First-principles data

- TaAlO4 (Pbcn): HSE06 hybrid DFT computed band gap 5.01 eV
- Mo2TaO6 (P42/mnm): HSE06 hybrid DFT computed band gap 0.90 eV
- Zr2N2Se (P63/mmc): HSE06 hybrid DFT computed band gap 1.15 eV
- Nb2Hf2C3 (R-3m): r2SCAN meta-GGA computed band gap 0.00 eV
- In3AuO6 (P-1): HSE06 hybrid DFT computed band gap 2.58 eV
- ScY2N3 (P-3m1): DD-RSH-CAM with spin-orbit coupling computed band gap 0.98 eV
- Ag2MgGeO4 (Pc): HSE06 hybrid DFT computed band gap 2.14 eV
- GeSb4Se4 (P-3m1): r2SCAN+rVV10 (remark: without spin-orbit coupling) computed band gap 0.00 eV
- Ba2H2O (Ibam): HSEsol computed band gap 3.21 eV
- Pd4Sc3Ge4 (Immm): r2SCAN+rVV10 computed band gap 0.00 eV
- Al2Ni3Ti (P-3m1): r2SCAN meta-GGA computed band gap 0.00 eV
- Ta2LaSbO9 (Cmcm): HSE06 hybrid DFT computed band gap 4.63 eV
- Ga2Cu2Te3S (C2): HSEsol computed band gap 1.49 eV
- Mn2TeO6 (P42/mnm): HSE06 hybrid DFT computed band gap 2.36 eV
- HfSnO4 (P2/c): HSE06 hybrid DFT computed band gap 5.21 eV
- Ga4CuPd3 (R3): r2SCAN meta-GGA computed band gap 0.00 eV